First-principles data

1. Sc6In2GaN9 in P-31m, no. 162: PBE energy of mixing from Sc2GaN3 and Sc2InN3 in the P-3m1 structure 10.41 meV/atom